transition state of the gas-phase ligand exchange Sc(MeCp)3 + AlCl3 → Sc(MeCp)2Cl + Al(MeCp)Cl2, step 1 of 2 on the singlet surface by ωB97X-D3(BJ) → scissile Sc–C bond distance 2.37 Å, Sc-C Mayer bond order (bond broken by the reaction) 0.65, scissile Al–Cl bond distance 2.18 Å, Al-Cl Mayer bond order (bond broken by the reaction) 0.94, r(Sc–Cl) for the bond made in the reaction 3.91 Å, MBO(Sc–Cl) for the bond formed during the reaction 0.09